Calculated properties

Hg3(BO3)Cl [R3m]
functional: r²SCAN+rVV10
E_form: -1.08 eV per atom